DFT results

* Y2ScZrP4 in P2/m, monoclinic: r2SCAN unscreened plasma energy of free electrons 4.12 eV, lowest plasmon 17.24 eV, sunlight absorbed by an opaque piece 60 %, daylight through a 10 nm film 36 %, width of hyperbolic range 0.00 eV, mean interband ε2 from 800 to 2500 nm 4.0
* Sr2ScPt7P3 in I-4m2, tetragonal: r2SCAN unscreened plasma energy of free electrons 2.49 eV, least unscreened plasma energy over polarisations 1.36 eV, lowest plasmon 14.32 eV, plasmonic quality −ε1/ε2 at 633 nm 0.12, sunlight absorbed by an opaque piece 45 %, daylight through a 10 nm film 27 %
* Ba3Cu9Zn2 in Immm: r2SCAN unscreened plasma energy of free electrons 3.61 eV, least unscreened plasma energy over polarisations 2.34 eV, lowest plasmon 9.31 eV, plasmonic quality −ε1/ε2 at 633 nm 0.79, sunlight absorbed by an opaque piece 36 %, daylight through a 10 nm film 38 %
* 1T-tantalum carbosulfide: r2SCAN+rVV10 unscreened plasma energy of free electrons 4.13 eV, least unscreened plasma energy over polarisations 1.03 eV, lowest plasmon 1.91 eV, width of clear window above plasmon 0.00 eV, sunlight absorbed by an opaque piece 51 %, daylight through a 10 nm film 59 %